First-principles data

compound  case  theory  remark  trap level Et(+1/0) above EV of monoclinic HfO2 [eV]
near-interface V_O–F defect in the m-HfO2(001)/a-SiO2 stack  0.8 Å from interface 2, on the monoclinic HfO2 side  r2SCAN  one site in one model; the same calculation in HSE06 missed its lab check  4.32